Relaxed structures from a DFT study of Al(CH2CHCH2)(CH3) adsorbed on Al-terminated NiAl(100)

They can include metastable forms and reference structures, such as a clean host or a free molecule. Learned potentials proposed many of the starting structures, and made any amorphous part.

A slab (Al49C4H8Ni36), relaxed in rev-vdW-DF2 with the first 48 atoms held:
97
Lattice="10.3862 0 0 -3.9947 9.5872 0 0 0 27.5" pbc="T T F"
Al 1.997 0.4 6
Al 5.992 1.198 6
Al -0.399 1.997 6
Al 3.595 2.796 6
Al 7.59 3.595 6
Al 1.198 4.394 6
Al 5.193 5.193 6
Al -1.198 5.992 6
Al 2.796 6.791 6
Al 6.791 7.59 6
Al 0.399 8.389 6
Al 4.394 9.188 6
Ni 0 0 7.44
Ni 3.995 0.799 7.44
Ni 7.989 1.598 7.44
Ni 1.598 2.397 7.44
Ni 5.593 3.196 7.44
Ni -0.799 3.995 7.44
Ni 3.196 4.794 7.44
Ni 7.19 5.593 7.44
Ni 0.799 6.392 7.44
Ni 4.794 7.19 7.44
Ni -1.598 7.989 7.44
Ni 2.397 8.788 7.44
Al 1.997 0.4 8.881
Al 5.992 1.198 8.881
Al -0.399 1.997 8.881
Al 3.595 2.796 8.881
Al 7.59 3.595 8.881
Al 1.198 4.394 8.881
Al 5.193 5.193 8.881
Al -1.198 5.992 8.881
Al 2.796 6.791 8.881
Al 6.791 7.59 8.881
Al 0.399 8.389 8.881
Al 4.394 9.188 8.881
Ni 0 0 10.321
Ni 3.995 0.799 10.321
Ni 7.989 1.598 10.321
Ni 1.598 2.397 10.321
Ni 5.593 3.196 10.321
Ni -0.799 3.995 10.321
Ni 3.196 4.794 10.321
Ni 7.19 5.593 10.321
Ni 0.799 6.392 10.321
Ni 4.794 7.19 10.321
Ni -1.598 7.989 10.321
Ni 2.397 8.788 10.321
Al 2.014 0.409 11.774
Al 5.984 1.193 11.785
Al -0.432 1.995 11.757
Al 3.593 2.777 11.774
Al 7.574 3.578 11.769
Al 1.189 4.425 11.757
Al 5.201 5.157 11.763
Al -1.188 6.013 11.769
Al 2.798 6.801 11.787
Al 6.828 7.596 11.763
Al 0.402 8.398 11.785
Al 4.386 9.183 11.787
Ni 4.846 7.155 13.138
Ni 0.006 0.015 13.197
Ni 1.506 2.458 13.204
Ni -0.813 4.005 13.192
Ni 3.184 4.783 13.197
Ni 7.202 5.585 13.211
Ni 4.048 0.763 13.306
Ni 7.934 1.544 13.282
Ni 5.58 3.128 13.317
Ni 0.828 6.463 13.282
Ni -1.54 8.028 13.317
Ni 2.382 8.798 13.253
Al 1.975 0.468 14.571
Al -0.453 1.998 14.595
Al 3.524 2.79 14.571
Al 7.601 3.606 14.585
Al 1.177 4.443 14.595
Al 5.188 5.183 14.596
Al -1.204 5.978 14.585
Al 6.799 7.599 14.596
Al 2.882 6.759 14.693
Al 4.457 9.121 14.693
Al 6.021 1.181 14.813
Al 0.427 8.369 14.813
C 5.896 1.048 16.826
C 0.501 8.536 16.826
Al 3.428 8.102 16.977
H 4.992 1.649 17.085
H -0.401 9.139 17.085
H 6.758 1.577 17.271
H 0.344 7.537 17.272
C 1.765 9.209 17.356
H 5.389 6.785 18.069
C 4.537 7.375 18.441
H 1.749 9.22 18.47
H 3.937 6.723 19.098
H 4.939 8.19 19.064

A slab (Al49C4H8Ni36), relaxed in rev-vdW-DF2 with the first 48 atoms held:
97
Lattice="10.3862 0 0 -3.9947 9.5872 0 0 0 27.5" pbc="T T F"
Al 1.997 0.4 6
Al 5.992 1.198 6
Al -0.399 1.997 6
Al 3.595 2.796 6
Al 7.59 3.595 6
Al 1.198 4.394 6
Al 5.193 5.193 6
Al -1.198 5.992 6
Al 2.796 6.791 6
Al 6.791 7.59 6
Al 0.399 8.389 6
Al 4.394 9.188 6
Ni 0 0 7.44
Ni 3.995 0.799 7.44
Ni 7.989 1.598 7.44
Ni 1.598 2.397 7.44
Ni 5.593 3.196 7.44
Ni -0.799 3.995 7.44
Ni 3.196 4.794 7.44
Ni 7.19 5.593 7.44
Ni 0.799 6.392 7.44
Ni 4.794 7.19 7.44
Ni -1.598 7.989 7.44
Ni 2.397 8.788 7.44
Al 1.997 0.4 8.881
Al 5.992 1.198 8.881
Al -0.399 1.997 8.881
Al 3.595 2.796 8.881
Al 7.59 3.595 8.881
Al 1.198 4.394 8.881
Al 5.193 5.193 8.881
Al -1.198 5.992 8.881
Al 2.796 6.791 8.881
Al 6.791 7.59 8.881
Al 0.399 8.389 8.881
Al 4.394 9.188 8.881
Ni 0 0 10.321
Ni 3.995 0.799 10.321
Ni 7.989 1.598 10.321
Ni 1.598 2.397 10.321
Ni 5.593 3.196 10.321
Ni -0.799 3.995 10.321
Ni 3.196 4.794 10.321
Ni 7.19 5.593 10.321
Ni 0.799 6.392 10.321
Ni 4.794 7.19 10.321
Ni -1.598 7.989 10.321
Ni 2.397 8.788 10.321
Al -0.399 2.002 11.742
Al 6.79 7.596 11.748
Al 2.005 0.39 11.756
Al 5.969 1.195 11.783
Al 3.6 2.788 11.762
Al 7.591 3.578 11.756
Al 1.221 4.376 11.77
Al 5.172 5.214 11.76
Al -1.181 6.015 11.761
Al 2.785 6.796 11.778
Al 0.419 8.383 11.784
Al 4.378 9.195 11.773
Ni 7.195 5.601 13.072
Ni 1.644 2.325 13.238
Ni 5.596 3.261 13.168
Ni -0.83 4.045 13.17
Ni 4.817 7.236 13.229
Ni -1.629 8.005 13.233
Ni 6.395 9.565 13.159
Ni 3.929 0.76 13.29
Ni 7.969 1.579 13.269
Ni 3.232 4.789 13.266
Ni 0.792 6.312 13.278
Ni 2.433 8.824 13.325
Al -0.398 2.043 14.481
Al 5.934 1.252 14.599
Al 3.635 2.804 14.596
Al 1.201 4.319 14.597
Al 2.819 6.779 14.568
Al 0.4 8.334 14.571
Al 1.935 0.379 14.741
Al 7.583 3.586 14.654
Al 5.248 5.213 14.692
Al -1.246 5.978 14.699
Al 6.799 7.543 14.719
Al 4.454 9.223 14.746
Al 7.227 5.403 16.539
C 6.62 8.472 16.615
C 5.181 9.015 16.631
C -2.646 9.526 16.631
H 4.519 8.294 17.142
H -1.759 9.118 17.148
H 9.115 0.372 17.207
H 1.042 0.839 17.199
H 6.756 7.788 17.465
C 7.217 5.486 18.512
H 7.43 4.479 18.906
H 6.238 5.802 18.905
H -2.401 6.171 18.899

A slab (Al49C4H8Ni36), relaxed in rev-vdW-DF2 with the first 48 atoms held:
97
Lattice="10.3862 0 0 -3.9947 9.5872 0 0 0 27.5" pbc="T T F"
Al 1.997 0.4 6
Al 5.992 1.198 6
Al -0.399 1.997 6
Al 3.595 2.796 6
Al 7.59 3.595 6
Al 1.198 4.394 6
Al 5.193 5.193 6
Al -1.198 5.992 6
Al 2.796 6.791 6
Al 6.791 7.59 6
Al 0.399 8.389 6
Al 4.394 9.188 6
Ni 0 0 7.44
Ni 3.995 0.799 7.44
Ni 7.989 1.598 7.44
Ni 1.598 2.397 7.44
Ni 5.593 3.196 7.44
Ni -0.799 3.995 7.44
Ni 3.196 4.794 7.44
Ni 7.19 5.593 7.44
Ni 0.799 6.392 7.44
Ni 4.794 7.19 7.44
Ni -1.598 7.989 7.44
Ni 2.397 8.788 7.44
Al 1.997 0.4 8.881
Al 5.992 1.198 8.881
Al -0.399 1.997 8.881
Al 3.595 2.796 8.881
Al 7.59 3.595 8.881
Al 1.198 4.394 8.881
Al 5.193 5.193 8.881
Al -1.198 5.992 8.881
Al 2.796 6.791 8.881
Al 6.791 7.59 8.881
Al 0.399 8.389 8.881
Al 4.394 9.188 8.881
Ni 0 0 10.321
Ni 3.995 0.799 10.321
Ni 7.989 1.598 10.321
Ni 1.598 2.397 10.321
Ni 5.593 3.196 10.321
Ni -0.799 3.995 10.321
Ni 3.196 4.794 10.321
Ni 7.19 5.593 10.321
Ni 0.799 6.392 10.321
Ni 4.794 7.19 10.321
Ni -1.598 7.989 10.321
Ni 2.397 8.788 10.321
Al 2.773 6.809 11.745
Al 2.024 0.395 11.802
Al 6.005 1.195 11.771
Al -0.381 1.981 11.759
Al 3.6 2.776 11.772
Al 7.579 3.6 11.756
Al 1.188 4.382 11.756
Al 5.194 5.173 11.754
Al -1.223 6 11.768
Al 6.787 7.617 11.785
Al 0.389 8.399 11.774
Al 4.413 9.19 11.755
Ni -0.83 3.974 13.138
Ni 8.024 1.62 13.202
Ni 5.636 3.154 13.238
Ni 3.159 4.809 13.167
Ni 7.169 5.6 13.243
Ni 0.757 6.364 13.158
Ni 4.747 7.139 13.166
Ni 2.397 8.824 13.249
Ni 4.109 0.795 13.32
Ni 1.588 2.42 13.261
Ni -1.611 7.948 13.281
Ni 0.067 0.092 13.365
Al 4.422 9.141 14.502
Al 2.093 0.418 14.633
Al 3.62 2.833 14.573
Al 5.139 5.18 14.585
Al 2.757 6.804 14.582
Al 6.744 7.578 14.604
Al 0.405 8.315 14.608
Al -0.394 2.121 14.703
Al 7.565 3.661 14.681
Al 1.256 4.445 14.651
Al -1.185 5.939 14.708
Al 6.077 1.183 14.781
H 9.087 1.239 16.442
C 7.617 2.845 16.554
C 6.527 1.752 16.678
C 9.068 2.325 16.699
Al -0.279 4.253 16.693
H 5.607 2.178 17.115
H 6.841 0.928 17.346
H 7.453 3.642 17.304
H 9.423 2.256 17.749
C -0.174 4.717 18.605
H 0.185 5.75 18.733
H 0.528 4.05 19.133
H -1.154 4.635 19.102

A slab (Al49C4H8Ni36), relaxed in rev-vdW-DF2 with the first 48 atoms held:
97
Lattice="10.3862 0 0 -3.9947 9.5872 0 0 0 27.5" pbc="T T F"
Al 1.997 0.4 6
Al 5.992 1.198 6
Al -0.399 1.997 6
Al 3.595 2.796 6
Al 7.59 3.595 6
Al 1.198 4.394 6
Al 5.193 5.193 6
Al -1.198 5.992 6
Al 2.796 6.791 6
Al 6.791 7.59 6
Al 0.399 8.389 6
Al 4.394 9.188 6
Ni 0 0 7.44
Ni 3.995 0.799 7.44
Ni 7.989 1.598 7.44
Ni 1.598 2.397 7.44
Ni 5.593 3.196 7.44
Ni -0.799 3.995 7.44
Ni 3.196 4.794 7.44
Ni 7.19 5.593 7.44
Ni 0.799 6.392 7.44
Ni 4.794 7.19 7.44
Ni -1.598 7.989 7.44
Ni 2.397 8.788 7.44
Al 1.997 0.4 8.881
Al 5.992 1.198 8.881
Al -0.399 1.997 8.881
Al 3.595 2.796 8.881
Al 7.59 3.595 8.881
Al 1.198 4.394 8.881
Al 5.193 5.193 8.881
Al -1.198 5.992 8.881
Al 2.796 6.791 8.881
Al 6.791 7.59 8.881
Al 0.399 8.389 8.881
Al 4.394 9.188 8.881
Ni 0 0 10.321
Ni 3.995 0.799 10.321
Ni 7.989 1.598 10.321
Ni 1.598 2.397 10.321
Ni 5.593 3.196 10.321
Ni -0.799 3.995 10.321
Ni 3.196 4.794 10.321
Ni 7.19 5.593 10.321
Ni 0.799 6.392 10.321
Ni 4.794 7.19 10.321
Ni -1.598 7.989 10.321
Ni 2.397 8.788 10.321
Al 2.022 0.412 11.762
Al 5.997 1.193 11.784
Al -0.435 2.007 11.755
Al 3.601 2.787 11.778
Al 7.572 3.58 11.786
Al 1.185 4.434 11.759
Al 5.205 5.134 11.761
Al -1.192 6.015 11.781
Al 2.788 6.791 11.786
Al 6.825 7.594 11.769
Al 0.393 8.39 11.785
Al 4.389 9.185 11.771
Ni 4.835 7.115 13.088
Ni 0.027 0.04 13.157
Ni 1.528 2.472 13.178
Ni -0.821 4.014 13.192
Ni 3.172 4.788 13.238
Ni 2.384 8.787 13.232
Ni 4.049 0.763 13.268
Ni 7.943 1.538 13.327
Ni 5.594 3.095 13.338
Ni 7.194 5.601 13.256
Ni 0.827 6.468 13.314
Ni -1.575 8.033 13.324
Al 1.977 0.484 14.564
Al -0.425 2.009 14.591
Al 3.534 2.772 14.584
Al 7.605 3.601 14.616
Al 1.163 4.434 14.604
Al 5.181 5.166 14.58
Al -1.208 5.985 14.611
Al 6.752 7.631 14.632
Al 4.476 9.095 14.588
Al 2.874 6.79 14.725
Al 6.024 1.138 14.837
Al 0.402 8.374 14.804
C 0.602 8.997 16.706
C 5.691 0.51 16.764
Al 3.872 7.941 16.944
H -0.38 9.396 17.018
H 5.274 1.415 17.254
H 0.832 8.171 17.404
C 6.921 0.04 17.54
H 7.682 0.838 17.625
H 5.526 6.118 17.838
C 4.89 6.9 18.28
H 2.627 9.373 18.582
H 5.536 7.564 18.878
H 4.193 6.404 18.977
